Computed values

According to r2SCAN, BaMn2P2 [I4/mmm] (anion: P) has a hydrolysis energy (forming PH3) of -0.42 eV per H₂O.
According to r2SCANh, Be8Sn8BiAs12P3 [C2] (anion: P) has a hydrolysis energy (forming PH3) of -2.60 eV per H₂O.
At the r2SCAN+rVV10 level, Li3LuP2 [P-3m1] (anion: P) shows a hydrolysis energy (forming PH3) of -1.37 eV per H₂O.